Calculated properties

compound, system, theory, remark, result
"rutile SnO2(110), hydroxylated with 4.7 terminal OH/nm² and 4.7 bridging OH/nm²", "reaction OH* + CF3COOH → O2CCF3* + H2O (surface group's replacement), 1.29 nm² simulation cell", r²SCAN+rVV10, sensitive to the slab's thickness, Bader charge of the reacting Sn atom at the transition state 2.59 e; Bader charge of the reacting H atom at the transition state 0.65 e
β-Si3N4(0001) with 6.0 NH2 and 6.0 NH per nm², "etch step (*N)2(*NH)SnF + HF(g) + H2O(g) → (*N)2SnF2···*NH2 + H2O(g) (HF adding across the Sn-N back bond (to *NH), with H2O as the proton's relay; Sn in place of the reacting Si atom), 1.50 nm² cell", r²SCAN+rVV10, charges from the smooth valence density, Bader charge of the reacting Sn atom at the transition state 2.33 e; Bader charge of the reacting N atom at the transition state -1.70 e; Bader charge of the reacting F atom at the transition state -0.79 e; Bader charge of the reacting O atom at the transition state -1.32 e
(001)-oriented SnF4 surface, "ligand transfer F* + BCl3 → Cl* + BFCl2, which hands Cl to a top Sn atom (originally bonded to 6 F), in-plane supercell area: 1.65 nm2", r²SCAN+rVV10, -, Bader charge of the reacting Sn atom at the transition state 2.84 e; Bader charge of the reacting F atom at the transition state -0.75 e; Bader charge of the reacting B atom at the transition state 2.15 e; Bader charge of the reacting Cl atom at the transition state -0.65 e
α-cristobalite SiO2(101) surface with 4.9 single silanols/nm², "etch step (*O)SnF3 + HCl(g) → *OH + SnClF3(g) (HCl breaking the last Sn-O back bond; once the site has reacted with 2 HF; Sn in place of the reacting Si atom; the site also has a dative bond to *OH), lateral cell size: 1.63 nm²", r²SCAN+rVV10, the saddle covers only part of the step; charges from the smooth valence density, Bader charge of the reacting Sn atom at the transition state 2.68 e; Bader charge of the reacting Cl atom at the transition state -0.55 e; Bader charge of the reacting H atom at the transition state 0.51 e